CdAl4P4Se (R3m) was studied in PET-OMat-S (machine-learned potential), where its atomic volume equals 22.3 A^3/atom.
Within PBEsol, AlTeS (P2₁/c) (remark: doubtful) is found to have a density of electronic states g(E) within roughly 0.4 eV on either side of the Fermi level of 0.189 states/eV per atom.